Computed values

[r2SCAN meta-GGA] the 180° domain wall on (10-10) in wurtzite AlN, the zigzag inversion boundary IDB* (remark: not checked against measurements): γDW = 244.6 mJ/m², ΔE‡ for a one-step displacement of the whole domain wall, per wall area = 535.1 mJ/m², polarization jump across the domain wall = 269.3 μC/cm²
[r2SCAN+rVV10] pseudomorphic Fe/TiN(100) with a clean substrate surface, 2-ML overlayer: vacuum level relative to the Fermi level = 3.54 eV, d_min(first layer–N_sub) = 1.92 angstrom, Bader partial charge per atom in the first layer = -0.05 e, magnitude of the topmost atomic layer's Hirshfeld magnetic moment per atom (spin only) = 3.20 Bohr magnetons, first moment of the top layer's d-projected DOS relative to EF = -1.47 eV
[optB88-vdW//rev-vdW-DF2] WF3 adsorbed on W(110) (remark: the same calculation in rev-vdW-DF2 missed its lab check): adsorption energy, with more negative values meaning stronger binding = -5.38 eV, formation energy with W(s), HF(g) and H2(g) as reference states = -3.40 eV
[r2SCAN (VASP)] germanium [Fd-3m], substitutional Te solute on the Ge site at a coherent (111) twin boundary, net charge 0 e (remark: the charge may not stay on the guest): net atomic charge of Te from Bader analysis, site nearest the fault plane = -0.2 e, closest tellurium–germanium contact at the position nearest the plane of the fault = 2.746 angstrom, off-center displacement of Te at the site closest to the fault plane = 0.03 angstrom, tellurium Bader net charge away from the fault (bulk-like site) = -0.2 e, distance from Te to its nearest Ge neighbor in the bulk-like region far from the fault = 2.745 angstrom, Te off-site displacement (far from the fault plane) = 0.00 angstrom
[r2SCAN+rVV10] CoSi2(111) (bare, Si-Co-Si termination), C atom (in C8H21N2Si; bonded to 3 H and C; one of 4 alike) of reacted SiH2(NEt2)2 (split into C8H21N2Si (on Co and Si) and H (on Co)), adsorbed at an areal density of 0.91/nm² (remark: other products may be lower): bond length d(C-H) = 1.09 angstrom, bond length d(C-C) = 1.52 angstrom, perpendicular height above the outermost heavy atom of the adsorbate-free substrate = 3.2 angstrom
[r2SCAN+rVV10//rev-vdW-DF2] the reaction SiH2I2* → SiH2I* + I* on Ni-terminated δ-Ni2Si(100) (axes b < a < c) (remark: the same calculation in rev-vdW-DF2 missed its lab check; an adsorbate has partly split; it probably has a faster way to split): reaction barrier measured from the adsorbed reactant = 0.34 eV
[GGA-PBEsol] β-trisilicon tetranitride, calcium interstitial, at the lowest point of the migration energy curve (remark: not checked against measurements): min eig(Pij), elastic dipole tensor, q = +2, EF − E_VBM = 0 (positive for expansion) = -2.7 eV, middle eigenvalue of the elastic dipole tensor, charge state +2, EF at the valence band maximum (positive for lattice expansion) = 10.4 eV, largest principal value of the elastic dipole tensor in charge state +2 with the Fermi level at the VBM (positive for lattice expansion) = 10.4 eV
[r2SCAN+rVV10] free-standing (101)-cut membrane of rutile-structured TiO2 (P42/mnm) comprising 6 cationic layers, double-sided adsorption, 1 NH3 per side per (2×1) cell of 50 Å² (remark: not checked against measurements): average Bader charge on the cations of cation plane 1, counting inwards from the surface (mean of the two sides) = 2.29 e, average Bader charge on the cations of cation plane 2, counting inwards from the surface (mean of the two sides) = 2.35 e, average Bader charge on the cations of cation plane 3, counting inwards from the surface (mean of the two sides) = 2.36 e
[scalar-relativistic LDA] single gas-phase pair of neutral Cs and Bi atoms, collision treated classically, repulsive wall only, lowest state found, as a function of relative translational energy (remark: not checked against measurements): momentum-transfer cross section at 100 eV = 6.61 Å², momentum-transfer cross section at 300 eV = 4.20 Å², momentum-transfer cross section at 1000 eV = 2.40 Å², momentum-transfer cross section at 3000 eV = 1.33 Å²
[DD-r2SCAN] alpha-quartz silicon dioxide [P3221], niobium on the silicon site, M_tot = 2 μ_B at q = -1, M_tot = 1 μ_B at q = -2 (remark: one vibration describes it poorly; such values missed their lab check): Huang–Rhys factor S for relaxation in charge state -1 from the geometry of charge state -2 = 84, effective mode energy in charge state -1, one-dimensional -1/-2 configuration coordinate = 46 meV, effective mode energy in charge state -2, one-dimensional -1/-2 configuration coordinate = 43 meV, emission bandwidth at 0 K for hole capture by a center of charge -2 = 0.56 eV
[HSE06 on r2SCAN geometries] non-crystalline In–Ga–Zn oxide with [In]:[Ga]:[Zn] = 1:4:1, O atom (bonded to 1 In and 2 Ga; 3.32 Å from the defect) at an O vacancy (charge +2; the missing O was bonded to 3 Ga; nearest metals Ga at 1.8 Å, Ga at 2.1 Å, Ga at 2.3 Å, In at 2.8 Å and Ga at 3.3 Å) (remark: such values missed their lab check; a learned potential made the glass; includes a lasting rearrangement of the glass): C_Q(¹⁷O) = 5.54 MHz
[binary-encounter-Bethe (BEB) theory on Hartree-Fock orbitals with an ωB97M-V threshold] gaseous AlCl2(NEt2), name: dichloro(diethylamido)aluminium (remark: not checked against measurements): rate coefficient for ionization by electron impact (Maxwell–Boltzmann distribution, k_BT_e = 2 eV) = 4.2e-16 m³/s, rate coefficient for ionization by electron impact (Maxwell–Boltzmann distribution, k_BT_e = 3 eV) = 3.5e-15 m³/s, rate coefficient for ionization by electron impact (Maxwell–Boltzmann distribution, k_BT_e = 5 eV) = 2.5e-14 m³/s, rate coefficient for ionization by electron impact (Maxwell–Boltzmann distribution, k_BT_e = 10 eV) = 1.4e-13 m³/s
[ωB97M-V//ωB97X-D3(BJ)] the gas-phase dissociative ionization e⁻ + Rh(allyl)(CO)3 → Rh(allyl)(CO)2⁺ + CO + 2 e⁻ (remark: not checked against measurements; far from the other functionals): thermochemical threshold Eth(0 K) = 8.00 eV
[scalar-relativistic ωB97M-V] single gas-phase pair of neutral N and P atoms, lowest electronic state found, head-on collision, vs. center-of-mass energy (remark: not checked against measurements): distance of closest approach at 1 eV = 1.150 angstrom, distance of closest approach at 3 eV = 1.121 angstrom, distance of closest approach at 10 eV = 1.046 angstrom, distance of closest approach at 30 eV = 0.924 angstrom, distance of closest approach at 100 eV = 0.722 angstrom, distance of closest approach at 300 eV = 0.4932 angstrom
[r2SCAN meta-GGA] hexagonal lanthanum(III) oxide, interstitial oxygen complexed with a hydrogen interstitial, charge state +1, at the O site with 6 La neighbors at 2.73 Å (remark: such values missed their lab check): initial-state O 1s core-level binding energy shift relative to the pristine crystal for an atom 3.7 Å from the defect center = 0.23 eV, initial-state O 1s core-level binding energy shift relative to the pristine crystal for an atom 3.8 Å from the defect center = 0.21 eV, average change in oxygen 1s binding energy from its perfect-crystal value for 2 atoms 4.3 Å from the defect center (initial-state approximation) = 0.13 eV, initial-state O 1s core-level binding energy shift relative to the pristine crystal for an atom 4.4 Å from the defect center = 0.21 eV, initial-state O 1s core-level binding energy shift relative to the pristine crystal for an atom 5.1 Å from the defect center = 0.21 eV
[r2SCAN meta-GGA] InGaZnO4 [P2/m], Mg on Zn's site next to a vacancy of Zn, Ga and Zn ordered in rows, charge -2: partial charge q from Bader analysis of one O atom 3.4 Å away from the defect center, the higher in signed value of 2 types there = -1.22 e, average Bader charge of 2 Zn atoms 3.6 Å from the defect center = 1.33 e, Bader effective charge of an individual Ga atom at a distance of 4.3 Å from the defect center = 1.92 e
[ωB97M-V/SMD//B3LYP-D4] Zr–O bond cleavage in Zr(OH)3-OZr(OH)3 (a cluster model of ZrO2) by H3PO4 in aqueous solution, explicit solvation by 3 further H2O, 1 mol dm⁻³ etchant, mechanism in which the metal first coordinates the new ligand (remark: this method missed its lab check; the change with temperature is unreliable; the metal has fewer neighbors than in many solids, so may react far more easily than its film; the metal may hold too few waters; ωB97M-V's barriers on metals are below measured ones; forms with a further bridge, which can be much lower, were left out): overall free-energy barrier ΔG‡ (80 °C, largest climb from the reactants or any earlier minimum) = 78.6 kJ/mol, log10 of the per-bond transition state theory rate in s⁻¹ at 80 °C in 1 M etchant = 1.2, overall free-energy barrier ΔG‡ (160 °C, largest climb from the reactants or any earlier minimum) = 83.5 kJ/mol, log10 of the per-bond transition state theory rate in s⁻¹ at 160 °C in 1 M etchant = 2.9
[PBEsol on r2SCAN geometries] single Mo impurity atom in fluorosilicate glass (FSG) (SiOF) with 7% F, q = +2, midgap Fermi level, mean over the most stable site in each supercell (remark: not checked against measurements; the glass is a bond-switching model): solution energy referenced to bulk Mo = 6.40 eV, E_sol vs. isolated Mo atom = -0.72 eV
[GGA-PBEsol] Ruddlesden-Popper Sr5Ti4O13, (001) film clamped to the lattice of SrVO3, space group Ccce (remark: not checked against measurements): strain energy relative to the unstrained cell = 197.5 meV per formula unit, average biaxial stress (+ tensile, − compressive) = -6.0 GPa, epitaxial strain (biaxial, positive if tensile) = -1.94 %
[HSE06-D3(BJ)] hydroxylated α-Al2O3(0001), with 15.3 bridging OH per nm², band of the O-H stretch of hydrogen-bonded OH bonded to two Al (the 2nd highest in wavenumber of 3 such; one mode per cell) at the reacting site after the step O-H* + SiMe3Cl → O-SiMe3* + HCl, 1.4 nm² cell (remark: not checked against measurements; the product may have lower forms): IR intensity per cell with the field normal to the surface = 0.8 km/mol
[rev-vdW-DF2] solid Hf(thd)3(NO3), molecular solid, space group P-1, 2 f.u. per primitive cell, ordered approximation to the disordered crystal (remark: this method missed its lab check on differences between like compounds; this functional's sublimation energies depend on the pseudopotentials): ΔE_sub (static, no vibrations) = 173.8 kJ/mol, sublimation enthalpy at 298 K from the static energy with a −2RT correction = 168.9 kJ/mol, E_coh (relative to isolated molecules at the in-crystal geometry) = 185.9 kJ/mol, energy change on relaxing an isolated molecule from its crystal geometry = -12.1 kJ/mol
[r2SCAN-D4//ωB97X-D3(BJ)] the gas-phase dissociative electron attachment e⁻ + ScEtCl2 → ScCl2⁻ + C2H5 (remark: not checked against measurements): thermochemical threshold Eth(0 K) = 1.38 eV
[DD-r2SCAN] diamond cubic Si [Fd-3m], interstitial Hf, net spin 3 μB at charge +1 and 2 μB at charge 0 (remark: the spin is unsure; such barriers missed their lab check, and real ones can be far lower): Marcus-theory energy barrier to electron capture, initial charge +1 = 0.28 eV, hole capture barrier Eb (classical, CCD, initial charge state q = 0) = 2.36 eV
[rev-vdW-DF2] Mo(PF3)4 on Si-terminated Mo5Si3(110) (remark: some starts fell apart, so it may be short-lived): nearest surface Si distance from adsorbate Mo = 2.50 angstrom, shortest Mo-Mo bond length at the adsorbate/surface interface = 3.25 angstrom, maximum Mo-P bond length within the adsorbate = 2.36 angstrom, maximum F-P bond length within the adsorbate = 1.60 angstrom
[GGA-PBEsol] gallium(III) nitride, magnesium on the gallium site, net charge -1 e: Mg-N bond length (3 nearest N atoms) = 2.02 angstrom, stretching force constant between magnesium and each of its 3 nearest nitrogen atoms = 6.6 eV/Å², d(Mg–N) for the 4th nearest N atom = 2.04 angstrom, k_stretch(Mg–N) for the 4th nearest N = 5.9 eV/Å²
[transition-state theory on r2SCAN+rVV10] amorphous HfO2 with 6.7×10¹⁴ OH/cm², reaction [C4H9S]* + HfCp2Me2 → Me* + [C4H9S]Hf(C5H5)2Me (HfCp2Me2 = bis(cyclopentadienyl)dimethylhafnium) at a full inhibitor layer of butanethiol (bound by BuSH + OH* → C4H9S* + H2O; 3.3 per nm²), less one molecule per cell,, in-plane cell area 1.19 nm², pressure of the gas 10 Pa (remark: not checked against measurements; an unconfirmed saddle; one patch of a glass that a learned potential made; with estimated vibrations): log10 of the prefactor of the reaction from the adsorbed state in s⁻¹ at 250 °C = 11.3, log10 of the rate constant from the adsorbed state in s⁻¹ at 250 °C = 0.1
[B2GP-PLYP-D3(BJ)//ωB97X-D3(BJ)] gas-phase dissociative electron attachment e⁻ + Ir(hfac)(CO) → Ir(CO)⁻ + hfac, hfac: hexafluoroacetylacetonato (remark: not checked against measurements): thermochemical threshold Eth(0 K) = 2.42 eV
[r2SCAN+rVV10//rev-vdW-DF2] the reaction TiCl4(g) + 13/3 Al(CH3)3(g) + 13/2 H2(g) → Al3Ti(s) + 4/3 AlCl3(g) + 13 CH4(g) (remark: this method missed its lab check, putting depositions too far uphill): ΔEel for the reaction = -10.33 eV, free energy change of the reaction at 200 °C, 1 bar of each gas = -9.44 eV, free energy change of the reaction at 300 °C, 1 bar of each gas = -9.47 eV, free energy change of the reaction at 400 °C, 1 bar of each gas = -9.47 eV
[r2SCAN+rVV10] cerium-doped ZrO2 in the polar Pca2_1 phase, Ce on 6.25% of cation sites, (001) film with εxx = εyy = -2% in the film plane, one Zr30Ce2O64 SQS supercell, homogeneous reversal via space group Pbcm, O atoms traversing the cation planes: volume per cation at the transition state = 33.15 Å^3, theoretical energy band gap (at the transition state) = 2.37 eV
[r2SCAN meta-GGA] carborundum [P63mc], (0001) cleavage through a layer of interstitial H, 4H structure, 12.2 H/nm² = 1 H per 2D primitive cell, cell charge q = 0, cleaved across a 1.89 Å interlayer gap into one Si- and one C-terminated surface (remark: the guests by themselves already part the crystal): decohesion energy without relaxation at a separation of 0.25 Å beyond the equilibrium interplanar spacing = 0.007 J m⁻², decohesion energy without relaxation at a separation of 0.45 Å beyond the equilibrium interplanar spacing = 0.016 J m⁻², decohesion energy without relaxation at a separation of 0.65 Å beyond the equilibrium interplanar spacing = 0.026 J m⁻², decohesion energy without relaxation at a separation of 0.9 Å beyond the equilibrium interplanar spacing = 0.038 J m⁻², decohesion energy without relaxation at a separation of 1.4 Å beyond the equilibrium interplanar spacing = 0.058 J m⁻², decohesion energy without relaxation at a separation of 2.2 Å beyond the equilibrium interplanar spacing = 0.079 J m⁻²
[transition-state theory on rev-vdW-DF2//r2SCAN+rVV10] clean Cu(111), reaction RuO4 → RuO3* + O* at a full inhibitor layer of HCOOH (bound by HCOOH → CHO2* + ½ H2; 6.7 per nm²), in-plane cell area 1.48 nm², pressure of the gas 10 Pa (remark: not checked against measurements; a surface atom is drawn up, over an unknown barrier; an unconfirmed saddle; the inhibitors move aside, over an unknown barrier; the product can fall back, so it assumes a further step that takes 1 s; with estimated vibrations): log10(r_net / s⁻¹) per site at 150 °C, competing reactions neglected = -7.6, log10(r_net / s⁻¹) per site at 250 °C, competing reactions neglected = -8.5, log10(r_net / s⁻¹) per site at 350 °C, competing reactions neglected = -9.1
[r2SCAN+rVV10] clean Al(111), surface Al atom (bonded to 9 Al, and to C of the adsorbate; level with the adsorbate-free surface's top heavy atom) beside the adsorbed product of the step Ru(dmbd)(CO)3 → Ru(dmbd)(CO)2* + CO* (dmbd = 2,3-dimethylbutadiene), adsorbed at an areal density of 0.91/nm² (remark: the product may have lower forms): Al-Al bond length (min) = 2.82 angstrom, Al-Al bond length (max) = 2.88 angstrom, length of the Al-C bond to the adsorbed species = 2.00 angstrom